Compound & Case & Theory & Remark & Initial-state part of the Ti 2p3/2 shift (relative to the substrate's own line) [eV] \\
\hline
clean rutile TiO$_2$(110) surface & surface Ti atom (bonded to 5 O, and to N of the adsorbate; 1.1 Å below the adsorbate-free surface's top heavy atom) beside the adsorbed product of the step Hf(NMe2)4 → Hf(NMe2)3* + NMe2*, coverage 0.87 per nm² & r2SCAN ΔSCF on r2SCAN+rVV10 geometries & its lab check passed, but had no case like this; the product may have lower forms; less sure for a transition metal in a compound & 0.16 \\